1. TmRuGe (Pnma): PBEsol, harmonic mean force constant of Ge by PBEsol 162 N/m
2. SmRuGe (Pnma): PBEsol, harmonic mean force constant of Ge by PBEsol 146 N/m